DFT results

Q: What does r2SCAN give for a (110) slab of L12 Fe3Ge?
A: The surface energy per unit area is 2.1 J/m2.

Task: estimate the r2SCAN+rVV10 result for a (111) slab of In1 Sn3 Te4 (P4/mmm).
Answer: surface energy per unit area 0.4 J/m2

Q: What does r2SCAN give for the (100) surface of ScTi7Al24 (P4/mmm)?
A: The surface energy per unit area is 1.8 J/m2.

Q: What does r2SCAN+rVV10 give for a (10-12) slab of N2 Sn1 Y3 (P63/mmc)?
A: The surface energy per unit area is 1.5 J/m2.

Q: What does r2SCAN give for a (11-23) slab of Al1 Fe3 Sc2 (P63/mmc)?
A: The surface energy per unit area is 1.9 J/m2.

Q: What does r2SCAN give for the (001) surface of LuFe2Si2 (I4/mmm)?
A: The surface energy per unit area is 2.1 J/m2.

Task: estimate the r2SCAN result for a (010) slab of S4 Sn1 Sr2 (Ama2).
Answer: surface energy per unit area 0.5 J/m2

Task: estimate the r2SCAN result for a (101) slab of Ag2 Ge1 Ra1 S4 (I-42m).
Answer: surface energy per unit area 0.5 J/m2

Q: What does r2SCAN give for a (130) slab of Cu1 S1 Zr3 (Cmcm)?
A: The surface energy per unit area is 1.3 J/m2.

Q: What does r2SCAN give for the (110) surface of In8Cr(PF6)7F6 (P1) (remark: perhaps lowered by a distortion)?
A: The surface energy per unit area is 0.1 J/m2.

Task: estimate the r2SCAN result for a (114) slab of Ge1 Pt2 (I4/mmm).
Answer: surface energy per unit area 1.3 J/m2

Q: What does r2SCAN give for a (041) slab of Hf1 N1 Ti2 (Cmmm)?
A: The surface energy per unit area is 2.4 J/m2.

Q: What does r2SCAN give for a (100) slab of Os1 Si1 Zr1 (Pnma)?
A: The surface energy per unit area is 2.4 J/m2.

Q: What does r2SCAN give for a (100) slab of η-Nb4Ni2C (non-spin-polarized)?
A: The surface energy per unit area is 3.0 J/m2.

Q: What does r2SCAN+rVV10 give for the (112) surface of Bi7AuGe8Te20 (Cm)?
A: The surface energy per unit area is 0.4 J/m2.

Q: What does r2SCAN give for a (10-13) slab of C14 FeBe2?
A: The surface energy per unit area is 2.9 J/m2.